Al substituting for Si close to the interface of SiO2 with the polar 4H-SiC surfaces, 1.4 Å into the 4H-SiC from interface 2, the C face, (000-1), of 4H-SiC against SiO2, at a site bonded to 4 C / TASK (remark: one site in one model; the same calculation in HSE06 missed its lab check) / Et − Ev (0/-1), 4H-SiC: 0.68 eV